Formula & Symmetry & System & Method & Result \\
\hline
Pd$_{2}$SiGe & Pmc2$_{1}$, orthorhombic & 1/1 SL & DFT (PBE) & average DOS within approximately ±0.4 eV of the Fermi level 0.278 states/eV per atom \\
Pd$_{2}$SnPtTe$_{4}$ & Pm, monoclinic & 1/1 SL & r2SCAN+rVV10 & average DOS within approximately ±0.4 eV of the Fermi level 0.488 states/eV per atom \\
Ti2MoWC2 & P3m1 & 1 + 1 superlattice & DFT (PBEsol) & average DOS within approximately ±0.4 eV of the Fermi level 0.535 states/eV per atom \\
CoPdNi$_{2}$ & P2/m, monoclinic & - & PW91 & average DOS within approximately ±0.4 eV of the Fermi level 1.319 states/eV per atom; spin polarization near the Fermi level -69.70 %; largest local magnetic moment (spin contribution) 1.811 μB \\
Hf$_{2}$CoP & P2$_{1}$/m, monoclinic & - & DFT (PBE) & average DOS within approximately ±0.4 eV of the Fermi level 0.744 states/eV per atom \\
TcNi & P4/mmm, tetragonal & 3/3 SL & DFT (PBE) & average DOS within approximately ±0.4 eV of the Fermi level 1.312 states/eV per atom; ħω_p (directional average) 5.636 eV; in-plane Drude plasma frequency 6.296 eV; ω$_{p}$ ∥ c 4.004 eV; ρ$_{0λ}$ averaged over transport directions 6.176 10⁻¹⁶ Ω m²; basal-plane ρλ 4.791 10⁻¹⁶ Ω m² \\
NiWNb$_{2}$Mo$_{4}$ & P4/mmm, tetragonal & 1/1 SL & DFT (PBEsol) & average DOS within approximately ±0.4 eV of the Fermi level 0.998 states/eV per atom \\
FePdNi$_{2}$ & Pmm2, orthorhombic & - & DFT (PBEsol) & average DOS within approximately ±0.4 eV of the Fermi level 0.931 states/eV per atom; spin polarization near the Fermi level -60.82 %; largest local magnetic moment (spin contribution) 3.040 μB \\